PBEsol predicts that ZrAu (P4/mmm) has a volume of 19.0 Å³ per atom. r²SCAN gives Nb2Ta2AsP3 (Pmm2) (remark: without LO-TO splitting) a highest zone-center phonon frequency of 394 cm⁻¹.